| formula | space group | case | theory | remark | result |
|---|---|---|---|---|---|
| monoclinic Mg₆Sn₅Bi | C2/m, #12 | Zn incorporated on the Sn sublattice (ZnSn) (site 3 of 3), 1 out of 10 | DFT (LDA) | - | density of states within about 0.4 eV of the Fermi level 0.392 states/eV per atom |
| tetragonal Ba₄SnP | P4/mmm, #123 | neutral Sn vacancy (VSn), periodic cell with 24 atoms | DFT (r2SCAN) | - | density of states within about 0.4 eV of the Fermi level 0.682 states/eV per atom |
| monoclinic TiMo₃Te₈ | Cm, #8 | - | rVV10 | - | density of states within about 0.4 eV of the Fermi level 0.487 states/eV per atom |
| trigonal Ti₃Co₂Ga₃ | P31m, #157 | neutral Co vacancy (VCo), periodic cell with 24 atoms | DFT (LDA) | - | density of states within about 0.4 eV of the Fermi level 0.673 states/eV per atom |
| rhombohedral Hf₅S₈ | R3̄m, #166 | Br incorporated on the S sublattice (BrS) (3-fold site), 1 out of 16 | DFT-PBEsol | - | density of states within about 0.4 eV of the Fermi level 0.343 states/eV per atom |
| orthorhombic La₄Ag₃AuSi₄ | Imm2, #44 | - | r2SCAN+D3(BJ)+SOC | - | density of states within about 0.4 eV of the Fermi level 0.444 states/eV per atom |
| tetragonal ordered Hf₁.₅Ti₀.₅Pd | P4mm, #99 | neutral Pd vacancy (VPd) (13-fold site), periodic cell with 24 atoms | vdW-DF | - | density of states within about 0.4 eV of the Fermi level 0.800 states/eV per atom |
| orthorhombic ordered Ta₀.₆₂₅Nb₀.₃₇₅W | Cmm2, #35 | Hf incorporated on the Ta sublattice (HfTa) (site 5 of 5), doped with 20% hafnium | DFT (r2SCAN) | - | density of states within about 0.4 eV of the Fermi level 0.801 states/eV per atom |
| orthorhombic TaRuCoPt | Pmmm, #47 | - | DFT-PBEsol | - | density of states within about 0.4 eV of the Fermi level 0.773 states/eV per atom |
| hexagonal Hf₃Zr₃CoSb₂ | P6̄2m, #189 | - | SCAN+rVV10 | - | density of states within about 0.4 eV of the Fermi level 0.783 states/eV per atom |
| NiAuTe4 | P2/m | As substituting for Au, 1 in 4 | DFT-PBEsol | - | density of states within about 0.4 eV of the Fermi level 0.509 states/eV per atom |
| tetragonal Co₂HfSi₂ | I4/mmm, #139 | - | optB88-vdW | - | density of states within about 0.4 eV of the Fermi level 0.555 states/eV per atom |
| Mn8GaGe3 | Amm2 | - | HISS | - | density of states within about 0.4 eV of the Fermi level 0.272 states/eV per atom; spin polarisation near the Fermi level -5.11 %; largest spin moment on one atom 4.377 μB |
| RuB2 | Pmmn | Ga substituting for B, 12.5% Ga | DFT (r2SCAN) | - | density of states within about 0.4 eV of the Fermi level 0.253 states/eV per atom |
| tetragonal In₁₀Sn₄Bi | I4/m, #87 | neutral Sn vacancy (VSn), periodic cell with 30 atoms | hybrid DFT (HSE06) | doubtful | density of states within about 0.4 eV of the Fermi level 0.331 states/eV per atom |
| orthorhombic Ta₃Mo₃Si₈ | Amm2, #38 | - | DFT-PBEsol | - | density of states within about 0.4 eV of the Fermi level 0.322 states/eV per atom; energy of mixing from Mo3Si4 and Ta3Si4 in the I4/mmm structure 3.460 meV/atom |
| Cu3Au-type PtCu₃ | - | Au incorporated on the Pt sublattice (AuPt), 1 out of 8 | hybrid DFT (HSE06) | - | density of states within about 0.4 eV of the Fermi level 0.226 states/eV per atom |
| Hf4GaGeC2 | P-6m2 | F substituting for C, 1 in 8 | DFT (r2SCAN) | - | density of states within about 0.4 eV of the Fermi level 0.331 states/eV per atom |
| platinum | - | - | DFT-PBEsol | - | density of states within about 0.4 eV of the Fermi level 1.514 states/eV per atom |
| α-TiAu | - | Ge incorporated on the Au sublattice (GeAu), 1 out of 16 | r2SCAN+SOC | - | density of states within about 0.4 eV of the Fermi level 0.538 states/eV per atom |
| tetragonal Cr₈Rh | I4/mmm, #139 | neutral interstitial N (Nᵢ), periodic cell with 27 atoms | DFT-PBEsol | - | density of states within about 0.4 eV of the Fermi level 1.056 states/eV per atom |
| ZrAu3 | Pmmn | neutral Au interstitial, 32-atom cell | DFT-PBEsol | - | density of states within about 0.4 eV of the Fermi level 0.400 states/eV per atom |
| tetragonal FeGa₄In | I4/mcm, #140 | - | vdW-DF2 | - | density of states within about 0.4 eV of the Fermi level 0.682 states/eV per atom; spin polarisation near the Fermi level -38.02 %; largest spin moment on one atom 1.889 μB |
| delafossite PdCoO2 | R-3m | Lu substituting for Pd, 1 in 7 | DFT (r2SCAN) | - | density of states within about 0.4 eV of the Fermi level 0.214 states/eV per atom |